{"compound": "CsK3Se2", "space_group": "P-4m2", "method": "r2SCAN", "reciprocal of the direction-averaged inverse hole effective mass [m_e]": 2.222}